DFT results

1. Fe6Ni5Ga (Immm, orthorhombic): r2SCAN energy of formation -0.1 eV/atom
2. TiCoGe (Pnma, orthorhombic): r2SCAN energy of formation -0.6 eV/atom
3. CaAgZn4 (F-43m, cubic): r2SCAN energy of formation -0.2 eV/atom
4. WFe4Rh (F-43m, cubic): r2SCAN energy of formation 0.1 eV/atom
5. Ca5Pt2Ag2 (Cmce): r2SCAN energy of formation -0.6 eV/atom
6. Sc12MgCo6 (Im-3): r2SCAN energy of formation -0.1 eV/atom
7. Sr2CaSnO (P4/mmm, tetragonal): r2SCAN+rVV10 energy of formation -1.8 eV/atom
8. Ho2RuB6 (Pbam, orthorhombic): r2SCAN energy of formation -0.8 eV/atom
9. Zr2Zn3Ga3 (Pmmm): r2SCAN energy of formation -0.5 eV/atom
10. ZrSnS2 (R-3m): r2SCAN energy of formation -1.2 eV/atom
11. CuNbO3 (Pnma, orthorhombic): r2SCAN energy of formation -2.1 eV/atom
12. RbHfSe3 (C2/m, monoclinic): r2SCAN+rVV10 energy of formation -1.4 eV/atom